Calculated properties

## hydroxylated monoclinic HfO2(-111), with 2.3 terminal OH and 2.3 bridging OH per nm², gain peak (mostly the symmetric C-H stretch of CH2 bonded to C and Zn) in the infrared difference spectrum (after less before, reacting groups only, field normal to the surface, 20 cm-1 line width) of the step O-H* + ZnEt2 → O-ZnEt* + C2H6, 1.3 nm² cell
r²SCAN+rVV10 results
remark: such values missed their lab check in r2SCAN+rVV10; the product may have lower forms
harmonic vibrational wavenumber ν̃: 3011 cm⁻¹

## gaseous ScH2⁺, singlet, cation of: scandium dihydride
ωB97X-D3(BJ) results
remark: a ground state's spin is unsure
ω_1 (harmonic, 3 modes in ascending order): 524 cm⁻¹
ω_2 (harmonic, 3 modes in ascending order): 1767 cm⁻¹
ω_3 (harmonic, 3 modes in ascending order): 1818 cm⁻¹

## a-SiO₂ with 4.1 surface OH sites per nm², band of the Si-O stretch of O bonded to Hf and Si (mixed with the antisymmetric Hf-O stretch of O bonded to Hf and Si; the 2nd highest in wavenumber of 3 such; one mode per cell) at the reacting site after the step O-H* + (O)2HfCl2* → (O)3HfCl* + HCl (earlier: HfCl4 binds at O-H and loses Cl as HCl, then the grafted group loses Cl as HCl to another O-H), cell area 1.5 nm²
rev-vdW-DF2 results
remark: such values missed their lab check in r2SCAN+rVV10; one small patch, and a learned potential made the glass; the product may have lower forms
harmonic vibrational wavenumber ν̃: 963 cm⁻¹

## wurtzite GaN (P63mc), vacancy of Ga next to interstitial H, charge -2, Cs symmetry, local vibrational mode: the 3rd highest of 4, a bend or wag of H across its bond to N
PBEsol at r²SCAN's lattice results
ω_harm: 998 cm⁻¹

## bare Ru(0001) surface, band of the Ru-C stretch of CH2 bonded to C and three Ru (mixed with the skeletal bend at Ru bonded to C and 9 Ru; one mode per cell) at the reacting site before the step Et* + H* → C2H6 (earlier: C2H6 dissociates at a bond to H), cell area 1.0 nm²
PBEsol results
remark: such values missed their lab check in r2SCAN+rVV10
harmonic vibrational wavenumber ν̃: 386 cm⁻¹

## TiN(111), with a full layer of O in the places of the next N, band of the symmetric Ti-O stretch of O bonded to three Ti (mixed with the motion of the slab's own bonds; the 2nd highest in wavenumber of 3 such; 11 modes per cell), cell area 0.9 nm²
rev-vdW-DF2 results
remark: such values missed their lab check in r2SCAN+rVV10; an idealized termination
intensity-weighted band center in the harmonic approximation: 536 cm⁻¹

## bare Cu(111), band of the C-H stretch of CH bonded to two C (4 modes per cell) at the reacting site after the step aniline → NHPh* + H* (aniline dissociates at a bond to H), 0.9 nm² cell
r²SCAN+rVV10 results
remark: such values missed their lab check in r2SCAN+rVV10; the product may have lower forms
intensity-weighted band center in the harmonic approximation: 3169 cm⁻¹
ν_anh (Morse estimate): 3042 cm⁻¹
harmonic wavenumber ν̃ of the deuterated analogue (D instead of H): 2344 cm⁻¹

## 4H-SiC (P6₃mc, hexagonal), Si_C–Oᵢ complex, 4H polytype, charge 0, C1 symmetry, local vibrational mode: the 3rd highest of 3 found about its light atoms, an asymmetric Si-Si-Si stretch, in a phonon gap
PBEsol at r²SCAN's lattice results
remark: its lab check passed, but had no case like this; the structure changed as it relaxed
ω_harm: 643 cm⁻¹

## hydroxyl-covered (0001) face of alpha-Al₂O₃ with 15.3 bridged OH groups/nm², band of the bend of OH bonded to two Al (the 2nd highest in wavenumber of 3 such; one mode per cell) at the reacting site before the step O-H* + MoOCl4 → O-MoOCl3* + HCl, cell area 1.4 nm²
r²SCAN+rVV10 results
remark: such values missed their lab check in r2SCAN+rVV10; less sure, as it couples to atoms that were held
harmonic vibrational wavenumber ν̃: 807 cm⁻¹
harmonic wavenumber ν̃ of the deuterated analogue (D instead of H): 636 cm⁻¹

## Si(100)-(2×1), with one OH and one H on each dimer, and every OH on the same side of the row, band of the bend of SiH bonded to three Si (8 modes per cell), 1.2 nm² cell
PBEsol results
intensity-weighted band center in the harmonic approximation: 576 cm⁻¹

## gaseous W(N2)⁻, quartet, anion of: (dinitrogen)tungsten
ωB97X-D3(BJ) results
remark: a ground state's spin is unsure
ω_1 (harmonic, 4 modes in ascending order): 326 cm⁻¹
ω_2 (harmonic, 4 modes in ascending order): 329 cm⁻¹
ω_3 (harmonic, 4 modes in ascending order): 426 cm⁻¹
ω_4 (harmonic, 4 modes in ascending order): 1884 cm⁻¹

## cubic diamond (C), Oᵢ, charge 0, C2 symmetry, local vibrational mode: the 2nd highest of 2 found about its light atoms, mostly of atoms other than the defect's O
HSE06 at r²SCAN's lattice results
ω_harm: 1493 cm⁻¹

## gaseous Rh(CO)⁺, triplet, cation of: carbonylrhodium
ωB97X-D3(BJ) results
ω_1 (harmonic, 4 modes in ascending order): 305 cm⁻¹
ω_2 (harmonic, 4 modes in ascending order): 307 cm⁻¹
ω_3 (harmonic, 4 modes in ascending order): 349 cm⁻¹
ω_4 (harmonic, 4 modes in ascending order): 2304 cm⁻¹

## β-Si₃N₄ (P6₃/m, hexagonal), Mg_Si–V_N complex, charge +1, Cs symmetry, local vibrational mode: the highest of 2, mostly of atoms other than the defect's Mg
r2SCAN results
ω_harm: 1203 cm⁻¹

## gaseous WH2Cl⁺, triplet, cation of: chlorodihydridotungsten
ωB97X-D3(BJ) results
ω_1 (harmonic, 6 modes in ascending order): 187 cm⁻¹
ω_2 (harmonic, 6 modes in ascending order): 352 cm⁻¹
ω_3 (harmonic, 6 modes in ascending order): 494 cm⁻¹
ω_4 (harmonic, 6 modes in ascending order): 799 cm⁻¹
ω_5 (harmonic, 6 modes in ascending order): 2117 cm⁻¹
ω_6 (harmonic, 6 modes in ascending order): 2119 cm⁻¹

## hydroxylated wz-ZnO(0001) with 5.6 OH per nm² in bridging positions, band of the O-H stretch of OH bonded to Mo and Zn (one mode per cell) at the reacting site after the step O-H* + MoO2Cl2 → O-MoO2Cl* + HCl, cell area 1.1 nm²
PBEsol results
remark: such values missed their lab check in r2SCAN+rVV10; the slab has an unscreened polarization field; the product may have lower forms
harmonic vibrational wavenumber ν̃: 3644 cm⁻¹

## gaseous As(O)H2⁻, singlet, anion of: dihydridooxoarsenic
ωB97X-D3(BJ) results
ω_1 (harmonic, 6 modes in ascending order): 781 cm⁻¹
ω_2 (harmonic, 6 modes in ascending order): 814 cm⁻¹
ω_3 (harmonic, 6 modes in ascending order): 849 cm⁻¹
ω_4 (harmonic, 6 modes in ascending order): 991 cm⁻¹
ω_5 (harmonic, 6 modes in ascending order): 1862 cm⁻¹
ω_6 (harmonic, 6 modes in ascending order): 1884 cm⁻¹

## dimerized 2×1 (100) surface of Si₀.₅Ge₀.₅ with one hydrogen atom chemisorbed on each dimer atom, band of the symmetric Hf-Cl stretch of Cl bonded to Hf (one mode per cell) at the reacting site after the step Si-H* + HfCl4 → Si-HfCl3* + HCl, cell area 1.2 nm²
rev-vdW-DF2 results
remark: one random arrangement of the alloy; the product may have lower forms
harmonic vibrational wavenumber ν̃: 367 cm⁻¹

## gaseous SnOCl2⁻, doublet, anion of: dichlorooxotin
ωB97X-D3(BJ) results
ω_1 (harmonic, 6 modes in ascending order): 106 cm⁻¹
ω_2 (harmonic, 6 modes in ascending order): 120 cm⁻¹
ω_3 (harmonic, 6 modes in ascending order): 141 cm⁻¹
ω_4 (harmonic, 6 modes in ascending order): 286 cm⁻¹
ω_5 (harmonic, 6 modes in ascending order): 297 cm⁻¹
ω_6 (harmonic, 6 modes in ascending order): 610 cm⁻¹

## bixbyite In₂O₃ (Ia3̄, cubic), Si_In, charge +1, S6 symmetry, local vibrational mode: the highest of 3 found about its light atoms, mostly of atoms other than the defect's Si
PBEsol at r²SCAN's lattice results
remark: its lab check passed, but had no case like this; further local modes may be missing
ω_harm: 642 cm⁻¹

## gaseous SiFBr2⁻, singlet, anion of: dibromofluorosilyl radical
ωB97X-D3(BJ) results
ω_1 (harmonic, 6 modes in ascending order): 95 cm⁻¹
ω_2 (harmonic, 6 modes in ascending order): 178 cm⁻¹
ω_3 (harmonic, 6 modes in ascending order): 210 cm⁻¹
ω_4 (harmonic, 6 modes in ascending order): 322 cm⁻¹
ω_5 (harmonic, 6 modes in ascending order): 362 cm⁻¹
ω_6 (harmonic, 6 modes in ascending order): 754 cm⁻¹

## hydroxyl-terminated beta-Ga₂O₃(010) with 5.8 terminal and 5.8 bridged OH per nm², band of the O-H stretch of weakly hydrogen-bonded OH bonded to Ga (2 modes per cell), cell area 1.4 nm²
rev-vdW-DF2 results
remark: such values missed their lab check in r2SCAN+rVV10
intensity-weighted band center in the harmonic approximation: 3600 cm⁻¹